First-principles data

* non-crystalline InGaZnO4 formed by cooling at 270 kelvin per picosecond, O atom (bonded to 2 In and 1 Ga; 2.60 Å from the defect) at an O vacancy holding one H (charge -1; as H on metal; the missing O was bonded to 2 In and 2 Ga; nearest metals Ga at 1.8 Å, Ga at 2.3 Å, In at 2.5 Å, Zn at 3.4 Å and In at 3.5 Å): LAK on r²SCAN geometries (remark: such values missed their lab check; a learned potential made the glass; the structure isn't a minimum in HSE06; it may ionize in a larger cell; metals trap two of the electrons, and in HSE06 such forms are almost never as stable as charge +1; includes a lasting rearrangement of the glass) ¹⁷O quadrupole coupling constant (C_Q) 4.02 MHz